First-principles data

Task: estimate the rev-vdW-DF2 result for the reaction Cu(C2H5)* → Cu* + C2H5* on Al/Cu-terminated θ-CuAl2(101) (remark: this method puts whole depositions too far uphill).
Answer: reaction energy with each species adsorbed separately -0.26 eV

Task: estimate the rev-vdW-DF2 result for SiF2I(ads) → SiFI(ads) + F(ads) on HfSi(210) (Si termination, b < c < a setting) (remark: not checked against measurements).
Answer: reaction energy with each species adsorbed separately 0.04 eV

Q: What does r2SCAN+rVV10 give for the etch step (*Ge)GeCl3 → *GeCl + GeCl2(g) (GeCl2 leaving; once the site has reacted with 2 HCl) on dimerized Si0.5Ge0.5(100)-(2×1) with all dimer atoms singly capped by chlorine (the Ge whose bonds of 2.15 Å and 2.49 Å are severed, initially bonded to Cl (2.15, 2.15, 2.16 Å) and Ge (2.49 Å), simulation cell of 1.22 nm²) (remark: this method missed its lab check on desorption; includes the strain of a crowded layer; may include the relief of strain in an etched pit; one random arrangement of the alloy)?
A: The reaction energy for infinitely separated products is 0.59 eV and the energy required to desorb the volatile reaction product is 0.43 eV.

Q: What does r2SCAN+rVV10//rev-vdW-DF2 give for the reaction IrF* → Ir* + F* on Al/Ir-terminated IrAl(110) precovered with 15.6 Al per nm² (1.02 nm² cell) (remark: this method puts whole depositions too far uphill; the surface itself rearranges)?
A: The reaction energy with each species adsorbed separately is -0.62 eV.

Task: estimate the rev-vdW-DF2 result for the reaction HfCp(NH)Cl* → HfCp(NH)* + Cl* on Hf/N-terminated HfN(100) (remark: this method puts whole depositions too far uphill).
Answer: reaction energy with each species adsorbed separately 0.30 eV

Task: estimate the optB88-vdW//rev-vdW-DF2 result for the reaction WOF* → WF* + O* on Si-terminated tetragonal WSi2(112) precovered with 9.6 F per nm² (1.24 nm² cell) (remark: this method puts whole depositions too far uphill; the surface itself rearranges; the layer rearranges into a higher form than its reference, and a lower one may exist; may include a further rebuilding of the surface).
Answer: reaction energy with each species adsorbed separately 0.23 eV

Q: What does rev-vdW-DF2 give for CH3C(C)C(C)CH2* dissociation to CH2C(C)C(C)CH2* + H* on the RuAl(110) surface exposing both Al and Ru (remark: not checked against measurements)?
A: The reaction energy with each species adsorbed separately is -0.16 eV.

Q: What does RPBE//rev-vdW-DF2 give for the reaction SiH3Cl* → SiH3* + Cl* on Si-terminated CoSi2(111) precovered with 3.4 (EtCp) per nm² (1.49 nm² cell) (remark: not checked against measurements; the layer rearranges into a lower form than its reference; the surface itself rearranges; the layer has a lower arrangement that the search missed)?
A: The reaction energy with each species adsorbed separately is -0.32 eV.

Q: What does RPBE//rev-vdW-DF2 give for the reaction CH3OH* → CH3O* + H* on Ru(10-15) precovered with 1.2 DMPD per nm² (1.69 nm² cell, dmpd: 2,4-dimethylpentadienyl) (remark: not checked against measurements)?
A: The reaction energy with each species adsorbed separately is -0.68 eV.

Q: What does rev-vdW-DF2 give for the surface reaction SiBrI_ads → SiI_ads + Br_ads on tetragonal MoSi2(110) terminated by both Mo and Si atoms (remark: not checked against measurements)?
A: The reaction energy with each species adsorbed separately is -0.15 eV.

Task: estimate the r2SCAN+rVV10//rev-vdW-DF2 result for the reaction PtF6* + Si(CH3)3* → PtF5* + SiF(CH3)3* on Pt(111) (remark: this method puts whole depositions too far uphill).
Answer: reaction energy with each species adsorbed separately -1.23 eV

Task: estimate the HSE06-D3(BJ)//r2SCAN+rVV10 result for the reaction OH* + H2O2 → OOH* + H2O (surface group's replacement) on α-Al2O3(0001) hydroxylated to 15.3 bridging OH/nm² (1.37 nm² surface cell) (remark: not checked against measurements; the product isn't quite the equation's).
Answer: ΔE from infinitely separated reactants to infinitely separated products 2.32 eV, energy of the adsorbed products relative to the separated reactants, prior to desorption 1.33 eV and energy change on desorption of the product molecule (adsorbed → gas) 0.99 eV

Task: estimate the PBE0-D3(BJ) on r2SCAN+rVV10 geometries result for the reaction Si-H + CH3OH → Si-OCH3 + H2 of one molecule with one Si-H bond in amorphous SiC:H with a hydrogen content of 42 at.% (simulation cell Si40C44H60) (local environment of one 1.49 Å bond selected for an energetically low transition state: target Si linked to 1 H and 3 C, outgoing H to 1 Si) (remark: the same calculation in r2SCAN+rVV10 missed its lab check on reaction energies; the glass is a bond-switching model).
Answer: overall reaction energy from the separated molecule and glass to the reacted glass and gaseous by-product (negative if exothermic) -0.83 eV

Task: estimate the rev-vdW-DF2 on r2SCAN+rVV10 geometries result for the reaction Ta-O + H2S → Ta-SH + H-O of one molecule with one Ta-O bond in amorphous Ta2O5 (mean over 3 typical bonds) (remark: the same calculation in r2SCAN+rVV10 missed its lab check on reaction energies; a learned potential made the glass; the search is unsure in glasses with a metal; many such bonds gave no path; at some sites the attacked bond doesn't fully break).
Answer: energy of the product minus that of the free molecule plus the empty glass 1.39 eV

Q: What does optB88-vdW//rev-vdW-DF2 give for *Al(CH2CHCH2)(CH3)2 → *Al(CH2CHCH2)(CH3) + *CH3 on the Al-terminated (100) facet of NiAl (remark: this method puts whole depositions too far uphill)?
A: The reaction energy with each species adsorbed separately is -0.36 eV.

Task: estimate the r2SCAN+rVV10//rev-vdW-DF2 result for CH3CH2CH3* → CH3CHCH3* + H* on the Al-terminated Ni2Al3(10-11) surface (remark: not checked against measurements).
Answer: reaction energy with each species adsorbed separately -0.47 eV

Task: estimate the rev-vdW-DF2 on r2SCAN+rVV10 geometries result for the reaction Ga-O + HCl → Ga-Cl + H-O of one molecule with one Ga-O bond in InGaZnO4 (amorphous) (attack on Ga with 5 O ligands, at one bond of length 1.87 Å selected for a low TS, leaving O attached to 2 Ga and 1 Zn at 115° and 123° relative to the bond) (remark: the same calculation in r2SCAN+rVV10 missed its lab check on reaction energies; a learned potential made the glass; other bonds change too; the search is unsure in glasses with a metal; the molecule falls apart with no barrier; the attacked bond doesn't fully break; includes a lasting rearrangement of the glass).
Answer: energy of the product minus that of the free molecule plus the empty glass -0.13 eV

Task: estimate the RPBE//rev-vdW-DF2 result for the HCOOH* → HCO* + OH* step on acac-precovered Rh(211) (1.7 acac nm⁻²) (1.78 nm² cell, acac: acetylacetonate) (remark: not checked against measurements).
Answer: reaction energy with each species adsorbed separately -0.50 eV

Task: estimate the r2SCAN+rVV10//rev-vdW-DF2 result for SiH3CH3* → SiH2CH3* + H* on Ni-precovered, Si-terminated NiSi2(111) (15.6 Ni/nm²) (1.15 nm² surface supercell) (remark: not checked against measurements).
Answer: reaction energy with each species adsorbed separately -0.28 eV

Task: estimate the rev-vdW-DF2//r2SCAN+rVV10 result for the reaction GeH3SiH3(g) → GeH3* + SiH3* (dissociative adsorption) at neighbouring atoms of two dimers in one row (bare Si and bare Si) on hydrogen-passivated (2×1) reconstruction of the silicon (001) surface, outside the reaction site (surface cell area 2.36 nm²) (remark: not checked against measurements; other bonds change too; the product isn't quite the equation's).
Answer: energy of the product relative to the separated reactants -1.49 eV

Q: What does HSE06-D3(BJ)//r2SCAN+rVV10 with a ωB97M-V cluster correction give for the reaction O-AlBr2* + NH3 → O-AlBr(NH2)* + HBr (co-reactant's ligand exchange; following O-H* + AlBr3 → O-AlBr2* + HBr; the grafted Al is bonded to one O and one OH of the surface) on α-cristobalite SiO2(101) with a single-silanol surface concentration of 4.9 × 10¹⁴ cm⁻² (1.63 nm² surface cell) (remark: not checked against measurements; other bonds change too)?
A: The ΔE from infinitely separated reactants to infinitely separated products is -0.66 eV.

Task: estimate the ωB97M-V//r2SCAN+rVV10 result for the reaction C2H5* + H* → C2H6(g) (recombinative desorption) at two neighbouring top atoms (Al-C2H5 and Al-H) on (0001) surface of AlN, hydrogen-terminated away from the reaction site (three-quarters of the surface atoms H-terminated, A = 1.00 nm² per cell) (remark: not checked against measurements).
Answer: reaction energy ΔE_r to the isolated products 3.16 eV

Q: What does HSE06-D3(BJ)//r2SCAN+rVV10 give for the ligand transfer F* + CH3COOH → CH3COO* + HF, which hands CH3COO to a top Zr atom (originally bonded to 6 F) on β-ZrF4(100) surface (surface unit cell of 1.54 nm²) (remark: not checked against measurements; the product has a lower form)?
A: The ΔE_r from isolated reactants to desorbed products is 0.29 eV and the energy of the desorbed gaseous product relative to its adsorbed state is 0.84 eV.

Q: What does r2SCAN on r2SCAN+rVV10 geometries give for the reaction Si-O + H2 → Si-H + H-O of one molecule with one Si-O bond in borosilicate glass with four B to 15 Si (modelled as Si30B8O72) (at one 1.63 Å bond picked as typical, with the attacked Si bonded to 4 O, and the leaving O to 2 Si at an angle of 126° to the bond) (remark: the same calculation in r2SCAN+rVV10 missed its lab check on reaction energies; the glass is a bond-switching model)?
A: The energy of the product minus that of the free molecule plus the empty glass is 1.60 eV.

Task: estimate the r2SCAN+rVV10 result for the reaction O-H* + MoO2Cl2 → O-MoO2Cl* + HCl (first ligand exchange) on hydroxylated monoclinic HfO2(-111), with 2.3 terminal OH, 2.3 bridging OH and 2.3 H2O per nm² (1.31 nm² cell) (remark: not checked against measurements; other bonds change too).
Answer: ΔE from infinitely separated reactants to infinitely separated products -1.38 eV, energy of the adsorbed products relative to the separated reactants, prior to desorption -1.92 eV and energy change on desorption of the product molecule (adsorbed → gas) 0.53 eV

Task: estimate the r2SCAN+rVV10//rev-vdW-DF2 result for the CHCHCHCHC* → CHCHC* + C2H2* step on the Si-terminated ZrSi2(021) slab (bulk axes ordered c < a < b) (remark: not checked against measurements).
Answer: reaction energy with each species adsorbed separately -0.60 eV

Task: estimate the optB88-vdW//rev-vdW-DF2 result for Mo(CH2CHCHCH2)3* + O* → Mo(CH2CHCHCH2)2* + CH2CHCH(CH2)O* on Mo(110) (remark: this method puts whole depositions too far uphill).
Answer: reaction energy with each species adsorbed separately 1.33 eV

Q: What does ωB97M-V//r2SCAN+rVV10 give for the etch step (*Br)(*P)GaBr2 → the surface without it + GaBr3(g) (GaBr3 leaving; once the site has reacted with 3 Br2) on clean (110) surface of GaP (surface unit cell of 1.25 nm²) (remark: not checked against measurements)?
A: The E_rxn to the isolated products is 1.16 eV.

Task: estimate the rev-vdW-DF2 result for CHC(O)O* + O* → CC(O)O* + OH* on Ir(100) (remark: not checked against measurements).
Answer: reaction energy with each species adsorbed separately 0.20 eV

Task: estimate the HSE06-D3(BJ)//r2SCAN+rVV10 result for the reaction Br* + H* → HBr(g) (recombinative desorption) at the two atoms of one dimer (Ge-Br and Sn-H) on chlorine-passivated (2×1) reconstruction of the germanium (001) surface, outside the reaction site (surface cell area 2.56 nm²) (remark: not checked against measurements).
Answer: reaction energy ΔE_r to the isolated products 1.72 eV, reaction energy with products still adsorbed 1.07 eV and energy needed to release the adsorbed product into the gas phase 0.65 eV

Task: estimate the rev-vdW-DF2 result for the reaction cyclo[CH2CH2CH2CHCHCH]* → chd* + H* on Si/Ti-terminated C54-TiSi2(131) (axes a < b < c) (chd: 1,3-cyclohexadiene) (remark: not checked against measurements).
Answer: reaction energy with each species adsorbed separately 0.09 eV

Q: What does r2SCAN on r2SCAN+rVV10 geometries give for the reaction La-O + NH3 → La-NH2 + H-O of one molecule with one La-O bond in La2Hf2O7 (amorphous) (selected La–O bond, r = 2.41 Å, low TS and product energy, La (attacked) bound to 6 O, O (leaving) bound to 1 Hf and 2 La at 86° and 117° to the bond) (remark: the same calculation in r2SCAN+rVV10 missed its lab check on reaction energies; a learned potential made the glass; other bonds change too; the search is unsure in glasses with a metal; the energy may include a settling of the glass)?
A: The energy of the product minus that of the free molecule plus the empty glass is 0.13 eV.